According to DFT-PBE, monoclinic Mg<sub>2</sub>ScGa<sub>3</sub>O<sub>8</sub> (No. 8) (-0.75% biaxial strain in the (001) plane) has a cell volume per atom of 11.3 Å3/atom.